{"compound": "ScIn₄Cl₇", "space_group": "C2/m, #12", "method": "r²SCAN + SOC", "spin-orbit-induced spin splitting in the valence band [meV]": 0.00, "valence-band spin-splitting coefficient α [eV Å]": 0.00, "SOC-induced conduction-band spin splitting [meV]": 0.00, "spin-splitting parameter α of the conduction band [eV Å]": 0.00}
{"compound": "Cu₃VTe₂Se₂", "space_group": "Cmm2, #35", "method": "r²SCAN + SOC", "spin-orbit-induced spin splitting in the valence band [meV]": 7, "valence-band spin-splitting coefficient α [eV Å]": 0.22, "SOC-induced conduction-band spin splitting [meV]": 0.00}
{"compound": "La₃CBr₅", "space_group": "C2/c, #15", "method": "r²SCAN + SOC", "spin-orbit-induced spin splitting in the valence band [meV]": 0.00, "valence-band spin-splitting coefficient α [eV Å]": 0.00, "SOC-induced conduction-band spin splitting [meV]": 0.00, "spin-splitting parameter α of the conduction band [eV Å]": 0.00}
{"compound": "KYTi2O6", "space_group": "C2/c", "method": "r²SCAN + SOC", "spin-orbit-induced spin splitting in the valence band [meV]": 0.00, "valence-band spin-splitting coefficient α [eV Å]": 0.00, "SOC-induced conduction-band spin splitting [meV]": 0.00, "spin-splitting parameter α of the conduction band [eV Å]": 0.00}